Simulation summary

compound; symmetry; system; theory; remark; result; measured
trigonal niobium disilicide; P3_112, no. 151; -; DFT (LDA); -; N(E) within ~0.4 eV of E_F 0.327 states/eV per atom; -
rhombohedral TaNb5N6; R32, no. 155; Bi substitutional on Nb (BiNb) (site 1 of 3), Bi doping level: 5%; DFT-r2SCAN; -; N(E) within ~0.4 eV of E_F 0.099 states/eV per atom; -
mitrofanovite Pt3Te4; -; Cl substitutional on Te (ClTe) (site 2 of 2), 1 out of 16; PBE+D3(BJ); -; N(E) within ~0.4 eV of E_F 0.383 states/eV per atom; -
Nb3CN2; P-6m2; neutral N vacancy, 24-atom cell; rev-vdW-DF2; -; N(E) within ~0.4 eV of E_F 0.355 states/eV per atom; -
MnCo6Pt; P4/mmm; Zn substituting for Co (next to 8 Co and 4 Mn), 8.33% Zn; PW91; -; "N(E) within ~0.4 eV of E_F 1.329 states/eV per atom; spin polarization near the Fermi level -26.71 %; net spin magnetization integrated over the cell 22.02 μ_B; maximum site-projected spin moment 2.571 μ_B"; -
tetragonal ZrTiN2; P4/mmm, no. 123; Hf substitutional on Zr (HfZr), Hf doping level: 25%; WC; -; N(E) within ~0.4 eV of E_F 0.420 states/eV per atom; -
PdTa2S3Se3; -; sheet; DFT-PBE; -; N(E) within ~0.4 eV of E_F 0.147 states/eV per atom; -
copper; -; -; DFT-PBEsol; -; "N(E) within ~0.4 eV of E_F 0.316 states/eV per atom; intraband plasma frequency ω_p (isotropic average) 9.101 eV; product of resistivity and electron mean free path, averaged over directions 6.549 10⁻¹⁶ Ω m²"; plasma energy = 9.3 eV (bulk, Drude parameter)
cubic Na3AgIn2; Fd-3m, no. 227; Ge substitutional on In (GeIn), 1 out of 8; AM05; -; N(E) within ~0.4 eV of E_F 0.344 states/eV per atom; -
rhombohedral NiFe; R-3m, no. 166; neutral Ni-on-Fe antisite defect (NiFe), periodic cell with 32 atoms; DFT-PBEsol; -; "N(E) within ~0.4 eV of E_F 1.011 states/eV per atom; spin polarization near the Fermi level -49.63 %; net spin magnetization integrated over the cell 49.9 μ_B; maximum site-projected spin moment 2.555 μ_B"; -
trigonal ZrTa2C3; P-3m1, no. 164; neutral H in an interstitial position (H_i), periodic cell with 36 atoms; DFT-r2SCAN; -; N(E) within ~0.4 eV of E_F 0.264 states/eV per atom; -
orthorhombic Hf3Zr2Sn; Pmm2, no. 25; Pb substitutional on Sn (PbSn), Pb doping level: 25%; DFT-r2SCAN; -; N(E) within ~0.4 eV of E_F 0.834 states/eV per atom; -
HfZr2TiSi8; Cm; neutral Zr vacancy (site 2 of 2), 36-atom cell; DFT-r2SCAN; -; N(E) within ~0.4 eV of E_F 0.225 states/eV per atom; -
tetragonal Pb4Hf2ZrNbO12; I4/mmm, no. 139; -; DFT-PBE; doubtful; N(E) within ~0.4 eV of E_F 0.201 states/eV per atom; -
monoclinic Ti2NbTa2C5; Cm, no. 8; neutral Nb-on-Ti antisite defect (NbTi) (site 1 of 2), periodic cell with 30 atoms; DFT-PBE; -; N(E) within ~0.4 eV of E_F 0.316 states/eV per atom; -
cubic Laves phase TiCo2; -; vanadium substitutional on Ti, 1 out of 8; DFT-PBEsol; -; "N(E) within ~0.4 eV of E_F 1.451 states/eV per atom; spin polarization near the Fermi level 0.14 %; maximum site-projected spin moment 0.309 μ_B"; -